DFT results

hafnon (HfSiO4), nearest-neighbor N_{O}–H_{i} pair, charge 0, atom: N with 1 H at 1.03 Å, 1 Si at 1.70 Å and 2 Hf at 2.17 to 2.29 Å, part of the defect / HSE06 ΔSCF on r2SCAN geometries (remark: such values missed their lab check) / N 1s core-level binding energy shift relative to substitutional N on the O site in charge state -1 2.28 eV
(0001) surface of β-Si3N4 with NH2 and NH coverages of 6.0 and 6.0 nm⁻², N atom (in C2H11AlHfN3; bonded to 2 H, Al and Hf) of the adsorbed product of the step Hf-N-H* + AlMe3 → Hf-N-AlMe2* + CH4 (earlier: HfCl4 binds at N-H and loses Cl as HCl, then NH3 replaces the grafted group's Cl with NH2, releasing HCl (three times)), adsorbed at a surface density of 0.67 × 10¹⁴ per cm² / PBEsol ΔSCF on r2SCAN+rVV10 geometries (remark: not checked against measurements; the product may have lower forms) / nitrogen 1s core-electron binding energy shift (ΔCEBE) from N bonded to 3 H in gaseous NH3 -3.62 eV
Cl-terminated Si(100)-(2×1) (one Cl per dimer atom), N atom (in C2H6N; bonded to 2 C, and to Si of the surface; N-C 1.46 Å, N-surface Si 1.71 Å) of reacted Sn(NMe2)4 (split into C4H12Cl2N2Sn (with Cl2 from the slab, with no bond to the surface) and 2 × C2H6N (on Si)), adsorbed at a surface density of 0.85 × 10¹⁴ per cm² / PBEsol ΔSCF on r2SCAN+rVV10 geometries (remark: not checked against measurements; other products may be lower) / ΔEB(N 1s) vs. gas-phase Sn[N(CH3)2]4 (N bonded to 2 C and Sn) -0.13 eV
amorphous InGaZnO4 with 6.9 OH groups/nm², N atom (bonded to 2 C and Si; accepting an H bond from O) of intact adsorbed SiH(NMe2)3, adsorbed at a surface density of 0.86 × 10¹⁴ per cm² / r2SCAN ΔSCF on r2SCAN+rVV10 geometries (remark: not checked against measurements; one small patch, and a learned potential made the glass; the surface is metastable, as it has a lower form; at best metastable, as a reacted form is lower) / N 1s binding energy shift with respect to N bound to 2 C and one Si in gaseous tris(dimethylamino)silane -0.46 eV / N 1s BE shift (initial-state only, vs. N bound to 2 C and Si in (Me2N)3SiH gas) 0.77 eV / final-state (screening) part of the N 1s shift (relative to N bonded to 2 C and Si in gaseous SiH(NMe2)3) -1.23 eV
bare Rh(111), N atom (in C2CoNO3; bonded to O and Co) of reacted Co(CO)3(NO) (split into C2CoNO3 (on Rh) and CO (on Rh)), coverage 1.01 per nm² / RPBE ΔSCF on r2SCAN+rVV10 geometries (remark: not checked against measurements; other products may be lower) / N 1s BE shift (adsorbate-free surface WF added, ref. N bound to O and Co in Co(CO)3(NO) gas) -3.24 eV
α-cristobalite SiO2 (101) with silanol number αOH = 4.9 nm⁻² (single silanols), N atom (in C10H23MoN3; bonded to C and Mo; accepting an H bond from O; one of 2 alike) of the adsorbed product of the step O-Mo(NtBu)2(NMe2)* + O → O-Mo(NtBu)2(NMeCH2)* + OH (earlier: Mo(NtBu)2(NMe2)2 binds at O-H and loses NMe2 as HNMe2), adsorbed at a surface density of 0.61 × 10¹⁴ per cm² / r2SCAN ΔSCF on r2SCAN+rVV10 geometries (remark: not checked against measurements; the product may have lower forms) / core-level N 1s binding-energy shift (relative to N bonded to C and Mo in gaseous Mo(NtBu)2(NMe2)2) 0.57 eV / initial-state part of the N 1s shift (relative to N bonded to C and Mo in gaseous Mo(NtBu)2(NMe2)2) 1.08 eV / final-state (screening) part of the N 1s shift (relative to N bonded to C and Mo in gaseous Mo(NtBu)2(NMe2)2) -0.51 eV
HfO2(-111) (monoclinic, hydroxylated, 2.3 terminal OH nm⁻² + 2.3 bridging OH nm⁻²), N atom (in C7H11HfN; bonded to 2 C and Hf, and to Hf of the surface) of the adsorbed product of the step O-H* + O-Hf(C5H5)(NMe2)2* → (O)2Hf(C5H5)(NMe2)* + HNMe2 (earlier: HfCp(NMe2)3 binds at O-H and loses NMe2 as HNMe2), adsorbed at a surface density of 0.76 × 10¹⁴ per cm² / r2SCAN ΔSCF on r2SCAN+rVV10 geometries (remark: not checked against measurements; the product may have lower forms) / N 1s core-level shift relative to N bonded to 2 C and one Hf in gas-phase CpHf(NMe2)3 0.10 eV / initial-state contribution to the N 1s core-level shift relative to N bonded to 2 C and Hf in gas-phase HfCp(NMe2)3 1.10 eV / core-hole screening contribution to the N 1s BE shift (referenced to N with 2 C and one Hf as bonded neighbors in HfCp(NMe2)3 vapor) -1.00 eV
clean (010)-oriented NiSi surface (Pnma convention, b shorter than a and c), N atom (bonded to 2 N, and to Si of the surface) of intact adsorbed benzotriazole, adsorbed at a surface density of 0.89 × 10¹⁴ per cm² / PBEsol ΔSCF on r2SCAN+rVV10 geometries (remark: not checked against measurements; the thin slab distorts; the surface is metastable, as it has a lower form) / core-level N 1s binding-energy shift (relative to N bonded to 2 N in gaseous benzotriazole, after adding the adsorbate-free surface's work function) -1.85 eV
pristine C54 TiSi2(001), N atom (bonded to 2 C and Hf) of intact adsorbed HfCp(NMe2)3, adsorbed at a surface density of 0.64 × 10¹⁴ per cm² / r2SCAN ΔSCF on r2SCAN+rVV10 geometries (remark: not checked against measurements; the thin slab distorts; the surface is metastable, as it has a lower form; partly dissociated, with a bond stretched by over 18%; the hole is probably overscreened in this small cell; a charge-transfer final state, so the main line may lie higher) / ΔEB(N 1s) relative to gas-phase CpHf(NMe2)3 (N bound to 2 C and Hf), with Φ of the adsorbate-free surface added to the adsorbate's EB -1.10 eV / final-state (screening) part of the N 1s shift (relative to N bonded to 2 C and Hf in gaseous HfCp(NMe2)3, after adding the adsorbate-free surface's work function) -1.75 eV
BN in F-43m, C on B's site next to a vacancy of B, charge -2, atom: N with 3 B at 1.46 Å, 1.7 Å from the defect / r2SCAN ΔSCF (remark: such values missed their lab check) / N 1s core-level shift relative to the perfect crystal -3.71 eV / initial-state component of the nitrogen 1s XPS chemical shift, referenced to the defect-free host -3.92 eV / ΔEB(N 1s) due to final-state effects (vs. the pristine host) 0.21 eV
sinoite (Si2N2O), nearest-neighbor N_{O}–N_{O} pair, charge 0, atom: N with 1 N at 1.57 Å and 2 Si at 1.74 Å, part of the defect / HSE06 ΔSCF on r2SCAN geometries (remark: such values missed their lab check) / N 1s core-level shift relative to the perfect crystal 0.57 eV
monoclinic ZrO2 in P21/c, Ge on Zr's site next to N on O's site, charge -1, on the O site with 4 Zr at 2.15 to 2.27 Å, atom: N with 1 Ge at 1.87 Å and 3 Zr at 2.23 to 2.42 Å, part of the defect / r2SCAN ΔSCF (remark: such values missed their lab check) / N 1s core-level binding energy shift relative to substitutional N on the O site in charge state -1 0.72 eV / initial-state component of the N 1s XPS chemical shift, referenced to nitrogen substituting for oxygen in the -1 charge state 0.79 eV / N 1s XPS shift due to final-state effects (referenced to nitrogen substituting for oxygen in the -1 charge state) -0.07 eV
clean Ir(111) surface, N atom (in C3H9AlN; bonded to 3 C and Al) of reacted AlH3(NMe3) (split into C3H9AlN (on Ir) and 3 × H (on Ir)), adsorbed at a surface density of 0.98 × 10¹⁴ per cm² / RPBE ΔSCF on r2SCAN+rVV10 geometries (remark: not checked against measurements; other products may be lower; the hole is probably overscreened in this small cell) / core-level N 1s binding-energy shift (relative to N bonded to 3 C and Al in gaseous AlH3(NMe3), after adding the adsorbate-free surface's work function) 1.20 eV
clean Co(0001) surface, N atom (in C2H6N; bonded to 2 C, and to 2 Co of the surface) of the adsorbed product of the step SiMe3* → SiMe2* + Me* (earlier: SiMe3(NMe2) dissociates at its bond to NMe2), adsorbed at a surface density of 1.19 × 10¹⁴ per cm² / RPBE ΔSCF on r2SCAN+rVV10 geometries (remark: not checked against measurements; the product may have lower forms) / N 1s core-electron binding energy shift (ΔCEBE) from N with 2 C and one Si as bonded neighbours in an isolated DMATMS molecule, adsorbate-free work function added -0.89 eV
bare Ru(0001), N atom (in NH2; bonded to 2 H, and to 2 Ru of the surface) of the adsorbed product of the step NH3 → NH2* + H* (NH3 dissociates at a bond to H), coverage 0.99 per nm² / PBEsol ΔSCF on r2SCAN+rVV10 geometries (remark: not checked against measurements; the product may have lower forms) / N 1s binding energy shift relative to N bonded to 3 H in gas-phase NH3, with the work function of the adsorbate-free surface added -2.19 eV
pseudomorphic Al0.25Ga0.75N layer on a GaN(0001) substrate, N atom (bonded to 4 Ga at 1.94 to 1.96 Å; 5.0 Å from the defect's centre; 1.0 Å into the GaN from the interface at the N face (000-1) of GaN) at interstitial H (charge -1; 0.3 Å into the Al0.25Ga0.75N from the interface at the N face (000-1) of GaN) in a stack / PBEsol ΔSCF on HSE06 geometries (remark: atoms' shifts narrowly missed their lab check; one small model of the interface; the alloy is an ordered stand-in) / N 1s binding energy shift with respect to the same atom without the defect -0.26 eV / N 1s core-level shift in the initial-state approximation, with respect to the same atom in the absence of the defect -0.27 eV / final-state contribution to the N 1s core-level shift relative to the same atom without the defect 0.01 eV
GaN with SiO2 films on its polar faces, N atom (bonded to 1 Si at 1.80 Å and 3 Ga at 1.94 to 1.97 Å; 0.7 Å into the GaN from the interface at the N face (000-1) of GaN) in a stack / HSE06 ΔSCF (remark: atoms' shifts narrowly missed their lab check; one small model of the interface) / N 1s binding energy shift relative to the average inside the GaN layer 0.31 eV
w-AlN, nearest-neighbor B_{Al}–V_{Al} pair, charge -3, atom: N with 1 B at 1.50 Å and 2 Al at 1.84 to 1.85 Å, 1.5 Å from the defect / PBEsol ΔSCF on r2SCAN geometries (remark: such values missed their lab check) / N 1s core-level shift relative to the perfect crystal -2.41 eV
hexagonal GaN, B_{Ga}, charge 0, atom: N with 4 Ga at 1.93 to 1.94 Å, 3.3 Å from the defect / HSE06 ΔSCF on r2SCAN geometries (remark: such values missed their lab check) / N 1s core-level shift relative to the perfect crystal -0.11 eV
2H-WSe2 in P63/mmc, N on Se's site next to N on Se's site, 2H polytype, at the measured lattice, charge 0, atom: N with 3 W at 2.00 to 2.02 Å, part of the defect / r2SCAN ΔSCF (remark: such values missed their lab check) / N 1s core-level binding energy shift relative to substitutional N on the Se site in charge state -1 0.61 eV / initial-state component of the N 1s XPS chemical shift, referenced to nitrogen substituting for selenium in the -1 charge state 0.81 eV / N 1s XPS shift due to final-state effects (referenced to nitrogen substituting for selenium in the -1 charge state) -0.20 eV
clean NiAl(110), N atom (bonded to O and Co, and to Ni and Al of the surface) of intact adsorbed Co(CO)3(NO), adsorbed at a surface density of 1.08 × 10¹⁴ per cm² / r2SCAN ΔSCF on r2SCAN+rVV10 geometries (remark: not checked against measurements) / N 1s BE shift (adsorbate-free surface WF added, ref. N bound to O and Co in Co(CO)3(NO) gas) -5.51 eV / initial-state part of the N 1s shift (relative to N bonded to O and Co in gaseous Co(CO)3(NO), after adding the adsorbate-free surface's work function) -2.51 eV / final-state (screening) part of the N 1s shift (relative to N bonded to O and Co in gaseous Co(CO)3(NO), after adding the adsorbate-free surface's work function) -3.00 eV
clean TiN(100), N atom (bonded to N) of intact adsorbed N2, adsorbed at a surface density of 0.86 × 10¹⁴ per cm² / r2SCAN ΔSCF on r2SCAN+rVV10 geometries (remark: not checked against measurements) / change in N 1s binding energy from that of N bonded to N in N2 vapour, after adding the surface's pre-adsorption work function -7.59 eV / initial-state (IS) contribution to the N 1s core-electron binding energy (CEBE) shift from N bound to another N atom in gaseous N2, corrected by adding the adsorbate-free substrate's work function -0.64 eV / core-hole screening component of the N 1s XPS shift relative to N-bonded N in gaseous N2 after adding the work function of the surface without the adsorbate -6.95 eV
hydroxylated bixbyite In2O3(111), with 3.4 bridging OH per nm², N atom (in C6H6N; bonded to H and C, and to In of the surface) of the adsorbed product of the step OH* + aniline → NHPh* + H2O, coverage 0.56 per nm² / r2SCAN ΔSCF on r2SCAN+rVV10 geometries (remark: not checked against measurements; the product may have lower forms) / ΔEB(N 1s) relative to N bound to 2 H and C in aniline vapor -3.42 eV / initial-state part of the N 1s shift (relative to N bonded to 2 H and C in gaseous aniline) -1.25 eV / final-state (screening) part of the N 1s shift (relative to N bonded to 2 H and C in gaseous aniline) -2.17 eV
Si(001)–Si4O5N2 interface, N atom (bonded to 3 Si at 1.70 to 1.72 Å; 4.7 Å from the defect's centre; 3.7 Å into the amorphous Si4O5N2 from the interface) at interstitial H (charge -1; 4.2 Å into the amorphous Si4O5N2 from the interface) in a stack / r2SCAN ΔSCF on HSE06 geometries (remark: atoms' shifts narrowly missed their lab check; one small model of the interface) / N 1s binding energy shift with respect to the same atom without the defect -0.35 eV
HfZrO4 in Pc, interstitial N, polar orthorhombic phase, Hf and Zr in alternate (001) planes, charge +1, atom: N with 2 O at 1.41 to 1.51 Å, 1 Zr at 2.10 Å and 1 Hf at 2.17 Å, part of the defect / HSE06 ΔSCF on r2SCAN geometries (remark: such values missed their lab check) / N 1s core-level binding energy shift relative to substitutional N on the O site in charge state -1 5.78 eV
clean RuAl(110), N atom (bonded to O, and to Ru of the surface) of intact adsorbed NO, adsorbed at a surface density of 1.00 × 10¹⁴ per cm² / RPBE ΔSCF on r2SCAN+rVV10 geometries (remark: not checked against measurements; at best metastable, as a reacted form is lower) / N 1s binding energy shift relative to N bonded to 3 H in gas-phase NH3, with the work function of the adsorbate-free surface added -0.70 eV
surface-hydroxylated (0001) α-Al2O3 (areal density of bridging OH = 15.3 nm⁻²), N atom (in C6H6N; bonded to H and C, and to 2 Al of the surface; donating 2 H bonds to O) of the adsorbed product of the step OH* + aniline → NHPh* + H2O, adsorbed at a surface density of 0.73 × 10¹⁴ per cm² / PBEsol ΔSCF on r2SCAN+rVV10 geometries (remark: not checked against measurements; the product may have lower forms) / ΔEB(N 1s) relative to N bound to 2 H and C in aniline vapor -3.67 eV
bare Al(111), N atom (bonded to 2 C and Si, and to Al of the surface) of intact adsorbed SiMe3(NMe2), coverage 0.91 per nm² / r2SCAN ΔSCF on r2SCAN+rVV10 geometries (remark: not checked against measurements; the hole is probably overscreened in this small cell) / N 1s core-electron binding energy shift (ΔCEBE) from N with 2 C and one Si as bonded neighbours in an isolated DMATMS molecule, adsorbate-free work function added 0.47 eV / relaxation contribution to the N 1s XPS chemical shift (referenced to N with 2 C and one Si as bonded neighbors in TMSDMA vapor, work function of the surface before adsorption added) -2.32 eV